With HSE06, we obtain for N on As's site next to S on As's site in zinc-blende GaAs (F-43m) (charge 0, spin 1/2, about Cs symmetry, nucleus: As with 4 Ga at 2.44 to 2.55 Å, 2.55 Å from the atom with the most spin, mean of 2 alike) (remark: this charge is never the stable one; probably depends on the cell's size; the isotropic part lacks core polarization; in a test radical the isotropic part was over 25% off the all-electron value) a ⁷⁵As isotropic hyperfine coupling constant a_iso of 175 MHz and a ⁷⁵As anisotropic HFCC (A∥ − A_iso)/2 of 13.9 MHz.
With PBEsol on HSE06 geometries, we obtain for the B-As pair (B_Ga–As_N) in hexagonal gallium(III) nitride (charge +1, spin 1/2, about Cs symmetry, nucleus: As with 1 B at 2.22 Å and 3 Ga at 2.30 to 2.31 Å, part of the defect and with the most spin) (remark: the isotropic part lacks core polarization; in a test radical the isotropic part was over 25% off the all-electron value) a ⁷⁵As isotropic hyperfine coupling constant a_iso of 117 MHz and a ⁷⁵As anisotropic HFCC (A∥ − A_iso)/2 of 130 MHz.